DFT results

According to r2SCAN+rVV10, Zr at the Al position (Zr(Al)) (site 1 of 2) in SrAl4O7 (strontium dialuminate) (space group #15) (1 in 8) has a calculated largest gap near EF of 3.990 eV and a calculated E_gap (HOMO-LUMO) of 0.591 eV. Experiment gives SrAl4O7 (C2/c) an optical gap of 5.11 eV (powder, doped with 15% Dy3+, combustion synthesis, UV absorption).

According to PBEsol+U, a (001)-oriented surface of NiWO4 (nickel tungstate) (space group #14) (5.0 Å film) (remark: doubtful: it includes the strain energy of another functional's geometry) has a surface energy σ of 1.06 J/m^2.

At the DFT-HSE06 level, Cd at the Cu position (Cd(Cu)) in TiCoPtCu (space group #47) (1 in 8) shows an electronic density of states near the Fermi level (within about 0.4 eV) of 0.317 states/eV per atom.

According to optB88-vdW, a (11-20) film of Cs3Rb3Bi2 (about 10 Å thick) has an electronic density of states near the Fermi level (within about 0.2 eV) of 0.831 states/eV per atom.

At the DFT (LDA) level, the (110) surface of YTaO4 (space group I41md) (9.8 Å film) (remark: doubtful: it includes the strain energy of another functional's geometry) shows a surface energy σ of 1.11 J/m^2.

According to DFT-PBEsol, Na3Li3ZnNi2O6 (space group #157) has a cell volume per atom of 10.6 A^3/atom.

According to rev-vdW-DF2, Ni at the Al position (Ni(Al)) in TiMo2Al (space group #216) (1 in 16) (remark: doubtful: it includes the strain energy of another functional's geometry) has a substitution energy E_sub of -0.21 eV.

At the rMS-RPBEl level, neutral Ta on the Al site (Ta(Al)) (next to 8 Al, 1 Nb, 1 Ta and 2 W) in TaNbWAl9 (space group #42) (36-atom cell, from the pure elements) (remark: doubtful: it includes the strain energy of another functional's geometry) shows a formation energy E_f of 0.70 eV.

According to EAM (force field), a (100)-oriented surface of Fe2Pd3Ni (space group #12) (3.9 Å film) has a surface energy σ of 1.90 J/m^2.

According to DFT-HSE06, Ge at the P position (Ge(P)) in MgSnP2O8 (space group #12) (1 in 6) has a calculated largest gap near EF of 2.545 eV, a calculated E_gap (HOMO-LUMO) of 2.384 eV, a net spin magnetic moment per cell of 1 Bohr magnetons and a largest local magnetic moment (spin contribution) of 0.746 Bohr magnetons.

At the r2SCAN+SOC level, a (110)-oriented surface of BaCa2Sn (space group #63) (9.5 Å film) shows a vacuum work function of 3.16 eV.

At the PET-OMat-S (machine-learned potential) level, a neutral Fe vacancy in TiFe2Ga (space group Fm-3m) (32-atom cell, from the pure elements) shows a formation energy E_f of 0.99 eV.

At the DFT-r2SCAN level, Pt3In4 (space group #166) shows a length of lattice vector a of 4.214 Å and a c-axis length of 28.79 Å.

At the HISS level, a (010)-oriented surface of Na5InO4 (space group #59) (7.6 Å film) shows a calculated smallest valence-to-conduction band gap at the same k-point of 3.275 eV.

According to HSE12s, a (100)-oriented surface of Li3ClI2 (space group #44) (6.4 Å film) has an ionisation energy of 7.13 eV.

At the DFT-r2SCAN level, the (100) surface of Hf2TiGe2 (space group P4/mbm) (10.3 Å film) shows a calculated electronic band gap of 0.00 eV.

According to DFT-HSE06, the (11-20) surface of Mg3Pd (space group P63/mmc) (4.6 Å film) (remark: doubtful: it includes the strain energy of another functional's geometry) has a surface energy σ of 0.78 J/m^2.

According to DFT-r2SCAN, a (10-10)-oriented surface of ordered Sn0.25Si0.25Ge0.5 (space group #164) (3.6 Å film, hydrogen-capped) has an electron affinity χ of 3.47 eV.

At the DFT-HSE06 level, Mo at the Ni position (Mo(Ni)) in BaNiO3 (barium nickelate) (space group #186) (1 in 6) shows a substitution energy E_sub of -4.86 eV.

According to DFT-r2SCAN, Rb2LiAlF6 (space group #164) has a cell volume per atom of 14.6 A^3/atom.

At the DFT-HSE06 level, I substituting for Te (4-fold site) in Hf3PTe3 (space group P21/m) (1 in 12) shows an electronic density of states near the Fermi level (within about 0.4 eV) of 0.274 states/eV per atom.

According to DFT-HSE06, MgZrRhGa (space group #216) has an electronic density of states near the Fermi level (within about 0.4 eV) of 0.356 states/eV per atom.

At the TASK level, LiRhS2 (space group P-3m1) shows an average electron effective mass of 0.63 m_0.

According to DFT-r2SCAN, ordered Hf2TiSi0.5Ge1.5 (space group #8) has a volumetric mass density of 9.760 g/cm^3, an average nearest-neighbor distance ⟨dNN⟩ of 2.582 Å, a length of lattice vector a of 10.96 Å, a unit cell dimension b of 3.805 Å, a c-axis length of 9.802 Å and a conventional unit cell angle β of 118.5 degrees.